Simulation summary

According to rev-vdW-DF2//r2SCAN+rVV10, the reaction O-H* + La(iPrCp)3 → O-La(iPrCp)2* + iPrCpH (first ligand exchange) on α-cristobalite SiO2(101) with 4.9 single silanols per nm² (1.63 nm² cell) (remark: r2SCAN+rVV10 missed its lab check on barriers; crowded by its periodic images) has an energy barrier relative to the adsorbed reactants of 0.59 eV, a ΔETS (vs. separated reactants) of -0.99 eV and a transition-state energy relative to the adsorbed products of 0.52 eV.
According to rev-vdW-DF2//r2SCAN+rVV10, the reaction O-H* + SiH3(NiPr2) → O-SiH3* + HNiPr2 (first ligand exchange) on hydroxylated monoclinic HfO2(-111) with 2.3 singly coordinated (terminal) OH, 2.3 bridging OH and 2.3 H2O per nm² (1.31 nm² simulation cell) (remark: r2SCAN+rVV10 missed its lab check on barriers; a higher saddle may lie on the way) has an activation barrier relative to the adsorbed state of 0.41 eV and an energy of the transition state above the separated reactants of -0.17 eV.
According to HSE06-D3(BJ)//r2SCAN+rVV10, the reaction CH3* + H* → CH4(g) (recombinative desorption) at facing atoms of two dimer rows (Ge-CH3 and Ge-H) on Ge(001)-(2×1):H surface, apart from the reacting sites (2.56 nm² simulation cell) (remark: r2SCAN+rVV10 missed its lab check on barriers) has a reaction barrier of 2.41 eV and a barrier for the back reaction of the adsorbed products of 1.21 eV.
According to HSE06-D3(BJ)//r2SCAN+rVV10 with a ωB97M-V cluster correction, the etch step (*N)2(*NH)Sn(NH2) + HF(g) → (*N)2(*NH)SnF + NH3(g) (HF replacing NH2; Sn in place of the reacting Si atom) on NH2/NH-terminated β-Si3N4(0001) (6.0 NH2/nm², 6.0 NH/nm²) (lateral cell size: 1.50 nm²) (remark: r2SCAN+rVV10 missed its lab check on barriers) has an activation barrier relative to the adsorbed reactants of 0.28 eV, a ΔETS vs. isolated reactants of -0.47 eV and a transition-state energy relative to the adsorbed products of 0.34 eV.
At the HSE06-D3(BJ)//r2SCAN+rVV10 level, the reaction SiH2I2(g) → SiH2I* + I* (dissociative adsorption) at neighbouring atoms of two dimers in one row (bare Si and bare Si) on Si(001)-(2×1):H surface, apart from the reacting sites (2.36 nm² simulation cell) (remark: r2SCAN+rVV10 missed its lab check on barriers; a barrierless path may exist) shows an activation barrier relative to the adsorbed state of -0.02 eV, an energy of the transition state above the separated reactants of -0.85 eV, an activation energy of the reverse reaction of 2.35 eV and an overall barrier height, largest energy difference between any state and a later, higher one of 0.00 eV.